La2GeI2 in P-3m1, two-dimensional (2D) nanosheet, 1 layer | rVV10 | electron affinity: 4.56 eV
AgRbF2(10-10) surface in R-3m, 4.7 Å film | HSE03 | electron affinity: 2.14 eV
LaCa3Ge2(1 1 0) surface in Pmc21, 8.5 Å film | GGA-PBEsol | electron affinity: 3.23 eV
Nb2O3(1 0 0) surface in C2/c, 8.2 Å film | HISS+SOC (remark: doubtful) | electron affinity: 4.39 eV
Y2Ba3O6(1 0 1) surface in I4/mmm, 4.3 Å film | HSE | electron affinity: 1.19 eV
Y2MgF8(1 1 0) surface in C2/m, 11.0 Å film | rVV10 | electron affinity: 1.96 eV
ceria (CeO2) in Fm-3m, (111) surface, 15.6 Å film | GGA-PBEsol | electron affinity: 4.38 eV; vs expt.: CeO2 (Fm-3m): electron affinity = 4 eV (from conduction band minimum versus vacuum)
CoAsO4 in C2/m, two-dimensional (2D) nanosheet, 4 layers | LDA | electron affinity: 6.40 eV
GaHg2CsSe4(0 1 0) surface in I222, 12.4 Å film | HSE | electron affinity: 3.64 eV
Ag2TeI6 in P-31m, two-dimensional (2D) nanosheet, 4 layers | MGGAC | electron affinity: 4.44 eV
NbNaK2Se4, thin (100)-oriented layer, about 12 Å thick (on the ordered crystal's own axes), with Te for the outermost Se | LDA | electron affinity: 4.49 eV
Ag2SiTe3(0 1 0) surface in P21/c, 10.9 Å film | HSE | electron affinity: 3.97 eV
CrTe2I in C2/m, two-dimensional (2D) nanosheet, 1 layer | r²SCAN+D3(BJ) | electron affinity: 4.39 eV
ScTeI, two-dimensional (2D) nanosheet | HISS | electron affinity: 3.99 eV
ordered Sn0.2Ge0.4Si0.4(1 1 0) surface in C2/m, 8.0 Å film, hydrogen-capped | r²SCAN | electron affinity: 3.20 eV
FeYF6 in C2/m, two-dimensional (2D) nanosheet, 2 layers | HSE | electron affinity: 5.51 eV
Sn3Ge2Si(0 1 0) surface in Cm, 8.6 Å film, hydrogen-capped | LDA | electron affinity: 3.82 eV
BiCuBaSe3(0 1 0) surface in P21/m, 4.2 Å film | GGA-PBEsol | electron affinity: 3.09 eV
ZnB2C8N8, two-dimensional (2D) nanosheet | GGA-PBEsol | electron affinity: 4.62 eV
Cd4SSe2Te in I-42m, (100) surface, 15.3 Å film | HSE (remark: doubtful: the cell's symmetry or starting geometry may have kept it from a lower structure) | electron affinity: 3.99 eV
ordered In1.5Al0.5O3(11-20) surface in P-6m2, 3.4 Å film | r²SCAN | electron affinity: 4.66 eV
ZrCaO3(11-20) surface in R3c, 8.4 Å film | r²SCAN | electron affinity: 1.95 eV
Ge2ZrF8 in C2/m, two-dimensional (2D) nanosheet, 2 layers | vdW-DF2 | electron affinity: 3.03 eV
InCsBr2(0 0 1) surface in C2/c, 13.3 Å film | HSE | electron affinity: 1.62 eV